First-principles data

Compound, Symmetry, Functional, Volume [Å³ per atom]
Ca2Ir3Rh, "R-3m, No. 166", PET-MAD-S 1.6 (machine-learned potential), 17.7